Formula, System, Functional, Remark, Gibbs energy barrier at 80 °C (largest rise from the reactants or any minimum reached first) [kJ/mol], "Log10 of the Eyring rate per bond in s⁻¹ (80 °C, 1 mol/L of etchant)"
scission of the Si-N bond of Si(NHSiH3)(NH2)2-NH2 (a Si3N4 model cluster) by OH⁻ in aqueous solution, "3 further explicit waters, etchant at 1 mol/L, associative path", ωB97M-V/SMD//B3LYP-D4, this method missed its lab check; the change with temperature is unreliable; ωB97M-V's Si-N barriers are far below those from measured etch rates, 72.0, 2.2